formula & symmetry & case & functional & result \\
\hline
Zr2PtGa2 & P4/mbm & (100) surface, 9.7 Å film & PBEsol & electron work function 3.7 eV \\
In7P4As2Sb & Imm2 & Mg substituting for In (site 6 of 7), 1 in 14 & r2SCAN & ΔE_sub 0.0 eV \\